Calculated properties

| Formula | Symmetry | System | Functional | Remark | E_form [eV] |
|---|---|---|---|---|---|
| Al2Y3 | P4/mbm | neutral point defect Al_Y (6-fold site), 30-atom cell, Y-rich | hybrid DFT (HSE06) | doubtful: it includes the strain energy of another functional's geometry | 2.58 |
| Ra2MgF6 | I4/mmm | neutral Ra vacancy, 45-atom cell, from the pure elements | DFT (r2SCAN) | - | 13.86 |
| Ti3CrC2N2 | P4mm | neutral point defect v_Cr, 32-atom cell, from the pure elements | DFT (PBEsol) | - | 2.34 |
| TlCs2Cl5 | I4mm | neutral point defect v_Tl, 32-atom cell, from the pure elements | hybrid DFT (HSE06) | doubtful: it includes the strain energy of another functional's geometry | 4.49 |
| Ag2CaBa2S4 | C2/m | neutral point defect v_Ag, 36-atom cell, from the pure elements | DFT (PBEsol) | - | 0.96 |
| Al4AgCoRu2 | R-3m | neutral point defect v_Al (14-fold site), 32-atom cell, from the pure elements | r²SCAN-L | doubtful: it includes the strain energy of another functional's geometry | 2.39 |
| Zr2PbBaO6 | Cm | neutral point defect v_O (site 3 of 4), 30-atom cell, from the pure elements | DFT (PBEsol) | - | 4.96 |
| Ga3Zn8Sr3 | P-1 | neutral point defect Zn_i, 28-atom cell, from the pure elements | vdW-DF-cx | doubtful: it includes the strain energy of another functional's geometry | 0.15 |
| CdAg2GeTe4 | I-4 | neutral point defect v_Ag (site 1 of 2), 32-atom cell, from the pure elements | SCAN+rVV10 | doubtful: it includes the strain energy of another functional's geometry | 0.69 |
| BiSn3Sc2 | I41/amd | neutral point defect Sc_i, 24-atom cell, from the pure elements | OFR2 | doubtful: it includes the strain energy of another functional's geometry | 1.53 |
| Sr4Bi2Sb | I-42d | neutral Sr interstitial, 28-atom cell, from the pure elements | hybrid DFT (HSE06) | doubtful: it includes the strain energy of another functional's geometry | 0.11 |
| In3Rh2La3 | P-1 | neutral point defect v_In (3-fold site), 32-atom cell, from the pure elements | DFT (r2SCAN) | - | 2.21 |
| W2NbS3Te3 | Cm | neutral point defect v_S (site 2 of 3), 27-atom cell, from the pure elements | rVV10 | - | 3.06 |
| Re2CoO8 | P-3 | neutral point defect v_Re, 33-atom cell, from the pure elements | rev-vdW-DF2 | - | 10.41 |
| MgCd2SnO4 | Amm2 | neutral Cd-on-Mg antisite, 32-atom cell, from the pure elements | r²SCAN+D3(BJ) | doubtful: a label or description may not fit the structure that was computed | 3.37 |
| ordered Ga0.2Al0.8P0.4As0.6 | I-4m2 | neutral point defect v_As (site 2 of 2), 50-atom cell, from the pure elements | r²SCAN+D3(BJ) | doubtful: it includes the strain energy of another functional's geometry | 4.53 |
| InAuNi2 | P4/mmm | neutral point defect In_Au, 32-atom cell, from the pure elements | DFT (r2SCAN) | - | 0.13 |
| La3PSe2 | P-3m1 | neutral point defect v_Se, 24-atom cell, from the pure elements | hybrid DFT (HSE06) | doubtful: it includes the strain energy of another functional's geometry | 4.73 |
| Th3P4-type Pa3As4 | - | neutral point defect As_i, 28-atom cell, As-rich | DFT (r2SCAN) | - | 2.31 |
| InAl4P4As | R3m | neutral As vacancy, 40-atom cell, from the pure elements | SevenNet-l3i5 (machine-learned potential) | - | 3.78 |
| CdNaK2F6 | I4/m | neutral point defect H_i, 30-atom cell, from the pure elements | PET-MAD-S 1.6 (machine-learned potential) | - | -3.06 |
| MoTa3S6Se2 | Imm2 | neutral point defect v_Ta (next to 4 S and 2 Se), 24-atom cell, from the pure elements | DFT (r2SCAN) | doubtful: it includes the strain energy of another functional's geometry | 6.24 |
| ordered Hf0.75Zr0.25S0.5Se1.5 | Cm | neutral point defect v_Se (site 1 of 4), 36-atom cell, from the pure elements | r²SCAN+D3(BJ) | - | 3.64 |
| Au2Ag | Pnma | neutral Au-on-Ag antisite, 24-atom cell, Au-rich | hybrid DFT (HSE06) | doubtful: it includes the strain energy of another functional's geometry | -0.04 |
| Ga2Zr2La | I4/mmm | neutral point defect Ga_La, 25-atom cell, from the pure elements | DFT (r2SCAN) | - | 3.38 |
| ordered GeS0.25Se0.75 | Pm | neutral point defect Se_i, 32-atom cell, from the pure elements | optB88-vdW | doubtful: it includes the strain energy of another functional's geometry | 1.55 |
| InZnFe6N2 | Fm-3m | neutral point defect C_i, 40-atom cell, from the pure elements | MACE-MPA-0 (machine-learned potential) | - | 1.93 |
| MgYPd2 | P4/mmm | neutral Y vacancy, 32-atom cell, from the pure elements | AM05 | doubtful: it includes the strain energy of another functional's geometry | 2.64 |
| HfRh6Sb | P4/mmm | neutral C interstitial, 32-atom cell, from the pure elements | hybrid DFT (HSE06) | doubtful: it includes the strain energy of another functional's geometry | -0.23 |
| Pt3Mo | I4/mmm | neutral point defect v_Pt (site 1 of 2), 36-atom cell, Pt-rich | SevenNet-l3i5 (machine-learned potential) | - | 1.16 |
| ordered Sn0.75Ge0.25O2 | Cm | neutral point defect v_Sn (site 1 of 3), 36-atom cell, from the pure elements | PET-OMat-S+D3(BJ) (machine-learned potential) | - | 11.29 |
| GaNiTlF6 | P312 | neutral point defect Li_i, 27-atom cell, from the pure elements | DFT (r2SCAN) | doubtful | -1.00 |